{"formula": "TaNi4Cu", "sg": "F-43m", "xc": "r²SCAN", "ρ(300 K) [μΩ-cm]": 31.5}
{"formula": "AuCsS", "sg": "No. 63", "xc": "r²SCAN", "average volume per atom [A^3/atom]": 34.0}
{"formula": "FePd5", "sg": "P-62m", "xc": "WC", "mean density of states in a window of roughly ±0.2 eV centred on E_F [states/eV per atom]": 0.798, "spin polarisation of the electronic states near the Fermi level [%]": -44.10, "maximum site-projected spin moment [μB]": 3.355}
{"formula": "NiCu2SiO4", "sg": "No. 10", "xc": "PBEsol+DMFT", "maximum long-time d-shell magnetic moment in the paramagnetic phase [μB]": 1.865, "instantaneous d-shell moment (maximum over sites) [μB]": 1.903}
{"formula": "SO2", "sg": "P21", "xc": "CHGNet 0.3.0+D3(BJ) (machine-learned potential)", "lowest zone-center optical phonon frequency (negative if imaginary) [cm^-1]": 58.04}
{"formula": "MoTe2", "sg": "P-6m2", "xc": "HSE06", "calculated bandgap [eV]": 1.45, "measured": "MoTe2 (2H): band gap = 1.0 eV (approximate value)"}
{"formula": "Nb4B2SnTe", "sg": "No. 187", "case": "+1.2% [11-20] uniaxial strain", "xc": "r²SCAN", "mean density of states in a window of roughly ±0.2 eV centred on E_F [states/eV per atom]": 0.377, "ΔE vs. the undeformed cell [meV atom⁻¹]": 1.344, "σ (uniaxial, tension positive) [GPa]": 2.167}
{"formula": "LuRu2P2", "sg": "I4/mmm", "xc": "SevenNet-0 (machine-learned potential)", "lowest zone-center optical phonon frequency (negative if imaginary) [cm^-1]": -35.05}
{"formula": "Ag3NO3Se", "sg": "R3c", "xc": "PBE0+SOC", "average volume per atom [A^3/atom]": 15.6}
{"formula": "MgBaSeS", "sg": "No. 25", "xc": "PET-MAD-S 1.6 (machine-learned potential)", "ω_max(Γ) of the simulation cell [cm^-1]": 328.3, "mixing enthalpy with respect to Pmmn BaMgS2 and Pmmn BaMgSe2 [meV atom⁻¹]": 15.88}
{"formula": "Ag2PdBa", "sg": "No. 166", "xc": "r²SCAN", "lowest zone-center optical phonon frequency (negative if imaginary) [cm^-1]": 44.27}
{"formula": "PtAl2", "sg": "No. 140", "xc": "HSE06", "calculated bandgap [eV]": 0.00, "measured": "PtAl2 (Fm-3m): band gap = 0 eV (a metal, no gap)"}
{"formula": "ZrCaN2", "sg": "No. 166", "case": "+0.5% equibiaxial strain in (0001)", "xc": "r²SCAN", "ΔE vs. the undeformed cell [meV atom⁻¹]": 0.928, "⟨σ_∥⟩ (tension positive) [GPa]": 2.183}
{"formula": "RbO4Cl", "sg": "I-42m", "xc": "DD-PBE0", "calculated bandgap [eV]": 10.87}
{"formula": "HfTaNbC3", "sg": "P-3m1", "xc": "PET-OMat-S (machine-learned potential)", "formation energy per atom [eV atom⁻¹]": -0.75}
{"formula": "GaAl2PAs2", "sg": "P3m1", "case": "at 1 GPa", "xc": "DD-r2SCANH", "calculated smallest direct gap [eV]": 2.488}
{"formula": "Ag2HgSnS2Se2", "sg": "Fmm2", "xc": "r²SCAN", "lowest zone-center optical phonon frequency (negative if imaginary) [cm^-1]": 16.14, "κ_l,avg (300 K) [W/mK]": 0.446, "directionally averaged lattice thermal conductivity at 300 K without isotope scattering [W/mK]": 0.447}
{"formula": "ZrTa2N", "sg": "P4/nmm", "xc": "LDA+SOC", "mean density of states in a window of roughly ±0.2 eV centred on E_F [states/eV per atom]": 0.652}
{"formula": "zinc-blende BeSe", "sg": "F-43m", "case": "-1.6% biaxial strain in the (110) plane", "xc": "r²SCAN", "calculated density [g/cm³]": 4.340, "average nearest-neighbour interatomic distance [angstrom]": 2.210, "minimum first-shell distance around Se [angstrom]": 2.210, "maximum first-shell bond length around selenium [angstrom]": 2.230, "relative change in the (110) interplanar spacing [%]": 0.806, "measured": "unstrained BeSe (sphalerite, F-43m): density = 4.315 g/cm³"}
{"formula": "NiCo5Nb2", "sg": "No. 65", "xc": "MACE-MPA-0 (machine-learned potential)", "shear modulus (VRH average) [GPa]": 95.91, "polycrystalline Young's modulus (Hill) [GPa]": 249.7, "ω_max(Γ) of the simulation cell [cm^-1]": 231.9, "mixing enthalpy with respect to I4/mmm NbCo3 and I4/mmm NbNi3 [meV atom⁻¹]": 6.848, "Poisson's ratio (Voigt–Reuss–Hill average)": 0.302, "aggregate compressional wave velocity V_P [km/s]": 6.119}
{"formula": "AuCaSrSb", "sg": "No. 216", "case": "+1.5% [100] uniaxial strain", "xc": "PBEsol", "ΔE vs. the undeformed cell [meV atom⁻¹]": 1.060, "σ (uniaxial, tension positive) [GPa]": 0.827}
{"formula": "ordered NbS0.75Se1.25", "sg": "No. 156", "xc": "GFN1-xTB (tight binding)", "remark": "doubtful: it relaxed to a cell whose proportions differ from the given one's by over 8%; without LO-TO splitting", "ω_max(Γ) [cm^-1]": 323}
{"formula": "PdPtSe4", "sg": "No. 14", "case": "+4.5% equibiaxial strain in (001), other strain components zero", "xc": "rVV10", "ΔE vs. the undeformed cell [meV atom⁻¹]": 48.66, "⟨σ_∥⟩ (tension positive) [GPa]": 6.747}
{"formula": "SnGe3S2Se2", "sg": "No. 160", "case": "-0.5% equibiaxial strain in (0001)", "xc": "LDA", "ΔE vs. the undeformed cell [meV atom⁻¹]": 0.350, "⟨σ_∥⟩ (tension positive) [GPa]": -0.518}